Calculated properties

At the r2SCAN+rVV10 level, the (100) surface of Bi2S3 (C2/m) (ending in S over S and Bi) shows an outward relaxation of surface S atoms relative to the slab center of 0.27 angstrom.
At the r2SCAN level, a (11-20)-oriented surface of strontium iridium oxide (Sr<sub>4</sub>IrO<sub>6</sub>) (R-3c) (outermost layer 2 Sr, subsurface 2 O) shows an outward relaxation of surface Sr atoms relative to the slab center of -0.26 angstrom.
At the r2SCAN level, the orthorhombic bismuth orthotantalate (010) surface (outermost layer a half-occupied layer of Bi, subsurface O) shows an outward relaxation of surface Bi atoms relative to the slab center of -0.68 angstrom.
According to r2SCAN+rVV10, a (0001)-oriented surface of manganese gallium sulfide (Mn<sub>2</sub>Ga<sub>2</sub>S<sub>5</sub>) (P-3m1) (outermost layer S, subsurface Ga) has an outward relaxation of surface S atoms relative to the slab center of 0.01 angstrom.
According to r2SCAN+rVV10, Bi2Ir(001) (P2_1/c, monoclinic) (terminated by Bi over Bi and Ir) has an outward relaxation of surface Bi atoms relative to the slab center of -0.18 angstrom.
At the r2SCAN level, a (11-20)-oriented surface of potassium zinc beryllium fluoride (KZnBe<sub>3</sub>F<sub>9</sub>) (P-6c2) (outermost layer a half-occupied layer of Be<sub>2</sub>F<sub>4</sub>, subsurface F) shows an outward relaxation of surface F atoms relative to the slab center of -0.04 angstrom and an outward relaxation of surface Be atoms relative to the slab center of -0.73 angstrom.
At the r2SCAN level, a (100)-oriented surface of bismuth titanium oxide (Bi<sub>2</sub>TiO<sub>5</sub>) (Pnma) (outermost layer O, subsurface O and Bi) shows an outward relaxation of surface O atoms relative to the slab center of -0.08 angstrom.
According to r2SCAN, a (10-12)-oriented surface of SrAl<sub>12</sub>O<sub>19</sub> (strontium dodecaaluminate) (P6<sub>3</sub>/mmc) (outermost layer a half-occupied layer of Al, subsurface AlO) has an outward relaxation of surface Al atoms relative to the slab center of -0.56 angstrom.
At the r2SCAN+rVV10 level, a (12-32)-oriented surface of barium yttrium scandium sulfide (Ba<sub>3</sub>YScS<sub>6</sub>) (R-3c) (outermost layer YS (out of Y<sub>2</sub>S<sub>3</sub>), subsurface S) shows an outward relaxation of surface Y atoms relative to the slab center of -0.29 angstrom and an outward relaxation of surface S atoms relative to the slab center of -0.14 angstrom.
According to r2SCAN+rVV10, the (110) surface of SnO (Cmce) (ending in O over Sn, pattern: 2 of 2 that end so) has an outward relaxation of surface O atoms relative to the slab center of -0.18 angstrom.
According to r2SCAN, a (10-12)-oriented surface of yttrium hafnium nitride (YHf<sub>2</sub>N<sub>3</sub>) (P-3m1) (outermost layer YHf<sub>2</sub>N<sub>3</sub>, subsurface YHf<sub>2</sub>N<sub>3</sub>) has an outward relaxation of surface N atoms relative to the slab center of 0.01 angstrom, an outward relaxation of surface Hf atoms relative to the slab center of -0.16 angstrom and an outward relaxation of surface Y atoms relative to the slab center of 0.05 angstrom.
At the r2SCAN level, a (101)-oriented surface of Mg-Ga compound Mg<sub>2</sub>Ga<sub>5</sub> (I4/mmm) (outermost layer Ga, subsurface 2 Ga) shows an outward relaxation of surface Ga atoms relative to the slab center of -0.34 angstrom.
At the r2SCAN level, the post-perovskite calcium metastannate (011) surface (outermost layer O, subsurface O and O) shows an outward relaxation of surface O atoms relative to the slab center of -0.14 angstrom.
According to r2SCAN, the (0001) surface of ThAl3 (P63/mmc) (ending in ThAl3 over ThAl3) has an outward relaxation of surface Th atoms relative to the slab center of -0.12 angstrom and an outward relaxation of surface Al atoms relative to the slab center of 0.11 angstrom.
At the r2SCAN level, a (100)-oriented surface of iron boride (Fe<sub>2</sub>B<sub>7</sub>) (Pbam) (outermost layer FeB<sub>3</sub>, subsurface 2 B) shows an outward relaxation of surface Fe atoms relative to the slab center of -0.14 angstrom.
According to r2SCAN, the (100) surface of cubic Laves phase SrPd2 (Fd-3m) (ending in half a plane of Pd over Sr) has an outward relaxation of surface Pd atoms relative to the slab center of -0.22 angstrom.
According to r2SCAN, a (100)-oriented surface of samarium osmium boride (SmOs<sub>4</sub>B<sub>4</sub>) (P4<sub>2</sub>/n) (outermost layer a half-occupied layer of Sm, subsurface Os) has an outward relaxation of surface Sm atoms relative to the slab center of -0.30 angstrom.
At the r2SCAN level, the B2 ScAu (111) surface (outermost layer a half-occupied layer of Au, subsurface Sc) shows an outward relaxation of surface Au atoms relative to the slab center of -0.40 angstrom.
At the r2SCAN level, a (0001)-oriented surface of La-Sc-Rh-Ga compound LaScRh<sub>2</sub>Ga<sub>2</sub> (P-3m1) (outermost layer a half-occupied layer of La, subsurface Ga) shows an outward relaxation of surface La atoms relative to the slab center of -0.45 angstrom.
According to r2SCAN, the D019 Sc<sub>3</sub>In (0001) surface (outermost layer Sc<sub>3</sub>In, subsurface Sc<sub>3</sub>In) has an outward relaxation of surface Sc atoms relative to the slab center of -0.04 angstrom and an outward relaxation of surface In atoms relative to the slab center of -0.06 angstrom.
At the r2SCAN level, the (311) surface of YNi2 (Fd-3m) (ending in half a plane of Ni over Y) shows an outward relaxation of surface Ni atoms relative to the slab center of -0.34 angstrom.
At the r2SCAN level, a (10-110)-oriented surface of scandium tantalum carbide (ScTa<sub>4</sub>C<sub>5</sub>) (R-3m) (outermost layer ScTa<sub>4</sub>C<sub>5</sub>, subsurface ScTa<sub>4</sub>C<sub>5</sub>) shows an outward relaxation of surface C atoms relative to the slab center of 0.03 angstrom, an outward relaxation of surface Ta atoms relative to the slab center of -0.15 angstrom and an outward relaxation of surface Sc atoms relative to the slab center of 0.04 angstrom.
At the r2SCAN level, a (001)-oriented surface of Ti-Pt-Ga-Bi compound Ti<sub>2</sub>Pt<sub>2</sub>GaBi (I-42d) (outermost layer a half-occupied layer of Pt, subsurface Ti) shows an outward relaxation of surface Pt atoms relative to the slab center of -0.39 angstrom.
At the r2SCAN level, a (10-10)-oriented surface of Co-Ga compound Co<sub>2</sub>Ga<sub>3</sub> (P-3m1) (outermost layer a half-occupied layer of Ga, subsurface CoGa) shows an outward relaxation of surface Ga atoms relative to the slab center of -0.03 angstrom.
According to r2SCAN+U, a (132)-oriented surface of manganese iron oxide (MnFe<sub>3</sub>O<sub>5</sub>) (Cmcm) (outermost layer O (out of FeO), subsurface Fe (out of FeO) and O) has an outward relaxation of surface O atoms relative to the slab center of -0.13 angstrom.
At the r2SCAN level, a (110)-oriented surface of Ni-Cu compound NiCu<sub>3</sub> (Pm-3m) (outermost layer a half-occupied layer of NiCu, subsurface 2 Cu) shows an outward relaxation of surface Ni atoms relative to the slab center of -0.19 angstrom and an outward relaxation of surface Cu atoms relative to the slab center of -0.14 angstrom.
According to r2SCAN+rVV10, a (0001)-oriented surface of tin selenide (Sn<sub>3</sub>Se<sub>4</sub>) (R-3m) (outermost layer Se, subsurface Sn) has an outward relaxation of surface Se atoms relative to the slab center of 0.01 angstrom.
At the r2SCAN level, a (01-12)-oriented surface of sodium strontium niobium oxide (NaSr<sub>3</sub>NbO<sub>6</sub>) (R-3c) (outermost layer a half-occupied layer of NaSr, subsurface O) shows an outward relaxation of surface Na atoms relative to the slab center of 0.02 angstrom and an outward relaxation of surface Sr atoms relative to the slab center of -0.32 angstrom.
At the r2SCAN level, the (101) surface of La3Co2B2N3 (I4/mmm) (ending in half a plane of N over La and Co) shows an outward relaxation of surface N atoms relative to the slab center of -0.45 angstrom.
At the r2SCAN level, a (001)-oriented surface of m = 8 monophosphate tungsten bronze W<sub>4</sub>O<sub>10</sub>(PO<sub>4</sub>) (outermost layer O, subsurface WO, O, O and W) shows an outward relaxation of surface O atoms relative to the slab center of 0.51 angstrom.
At the r2SCAN level, a (110)-oriented surface of AgInO(SO<sub>4</sub>) (C2/c) (outermost layer O, subsurface AgOS) shows an outward relaxation of surface O atoms relative to the slab center of -0.25 angstrom.
According to r2SCAN, the TaNb<sub>4</sub>Se<sub>2</sub>S<sub>2</sub> (20-1) surface (C2/m) (outermost layer NbS, subsurface Se) has an outward relaxation of surface S atoms relative to the slab center of 0.00 angstrom and an outward relaxation of surface Nb atoms relative to the slab center of -0.29 angstrom.